DFT results

DFT-PBEsol gives a (100) slab of MgCdZn$_{3}$Te$_{5}$ (Imm2, no. 44) (6.6 Å film) a surface energy γ of 0.34 J/m2.

DFT (r2SCAN) gives a (001) slab of ScPdSi (Pnma, no. 62) (14.9 Å film) a surface energy γ of 1.88 J/m2.

PET-OMat-S (machine-learned potential) predicts that a (11$\bar{2}$0) slab of Li$_{2}$Ba$_{2}$SbBi (P$\bar{6}$m2, no. 187) (4.9 Å film) has a surface energy γ of 0.47 J/m2.

r2SCAN+D3(BJ) predicts that a (100) slab of V$_{3}$C (Pmmn, no. 59) (6.2 Å film) has a surface energy γ of 3.14 J/m2.